DFT results

Calculations on ordered Si0.5Sn0.5 (Cm, No. 8) with PET-OMat-S (machine-learned potential) yield a cell volume per atom of 30.4 Å^3/atom.
With SCAN0, we obtain for SnBr4 (C2/c, No. 15) (P = 8 GPa) a calculated band gap of 4.10 eV.
With PBEsol, we obtain for Ni3Pt3Ti2 (Pmmm, No. 47) (uniaxially strained by +0.5% along [010]) a cell volume per atom of 13.1 Å^3/atom.
With PBEsol, we obtain for TiIr (Pm-3m) (at 4 GPa) (remark: doubtful) a ⟨v_F⟩ of 2.993 10⁵ m/s.